Computed values

Crystal  Symmetry  Method  Mean energy of the F centre's absorption band by TDDFT [eV]  Photon energy of the lowest part of the F centre's band by TDDFT [eV]  Splitting of the F centre's band by TDDFT [eV]
tetragonal K2CaF4  #139  TDDFT on the F centre (PBE0, in an embedded cluster)  2.95  2.75  0.61
RbNaO  P4/nmm  TDDFT on the F centre (PBE0, in an embedded cluster)  3.33  3.25  0.11
CaMg2F6  P-31m  TDDFT on the F centre (PBE0, in an embedded cluster)  4.43  4.14  0.83
tetragonal LiMgOF  #129  TDDFT on the F centre (PBE0, in an embedded cluster)  5.19  5.08  0.31